First-principles data

## monoclinic HgGaAlGeAs4 in Pc
DFT (r2SCAN) results
net spin moment: 0.00 μ_B/atom

## WMoS4 in Pmma
r²SCAN+D4 results
net spin moment: 0.00 μ_B/atom

## hexagonal Y2Au6Si3 in P-62m
DFT (r2SCAN) results
net spin moment: 0.00 μ_B/atom

## half-Heusler MgAgAs
DFT-PBEsol results
net spin moment: 0.00 μ_B/atom

## monoclinic Ca2AgTaO6 in P21/m
DFT (r2SCAN) results
net spin moment: 0.00 μ_B/atom

## rhombohedral Ba3CaCe4P8 in R-3m
DFT (r2SCAN) results
net spin moment: 0.00 μ_B/atom

## orthorhombic KInBiSb2P in Pnma
DFT (r2SCAN) results
net spin moment: 0.00 μ_B/atom

## triclinic Y8Si6H7Br8F21 in P1
DFT (r2SCAN) results
net spin moment: 0.00 μ_B/atom

## LiGe in Imma
DFT (r2SCAN) results
net spin moment: 0.00 μ_B/atom

## hexagonal Zn5Ga in P-6m2
DFT (r2SCAN) results
net spin moment: 0.00 μ_B/atom

## orthorhombic bismuth ferrite in Pna21
hybrid DFT (HSE06) results
net spin moment: 0.00 μ_B/atom
observed: BiFeO3 (perovskite): saturation moment per atom = 0.01 μB (in a saturating field, 5 K, weak ferromagnetism of canted antiferromagnet, epitaxial film, SQUID magnetometry)

## DyNi2B2C in I4/mmm
DFT (r2SCAN) results
remark: 4f moments left out
net spin moment: 0.00 μ_B/atom

## cubic Mg6GeN2Se in Fm-3m
DFT (r2SCAN) results
net spin moment: 0.00 μ_B/atom

## orthorhombic OsSn2 in Cmce
DFT (r2SCAN) results
net spin moment: 0.00 μ_B/atom

## cubic Fe8Co7Ni in Pm-3m
DFT (r2SCAN) results
net spin moment: 2.36 μ_B/atom

## orthorhombic TbVB4 in Cmmm
DFT (r2SCAN) results
remark: 4f moments left out
net spin moment: 0.00 μ_B/atom